Calculated properties

crystal; symmetry; functional; largest persistent d-electron local moment in the paramagnet [Bohr magnetons]; maximum instantaneous local moment of a d shell [Bohr magnetons]; quasi-particle mass in units of the bare band mass
WRu₅; P6̄2m, hexagonal; PBEsol+DMFT; 0.095; 1.566; 1.151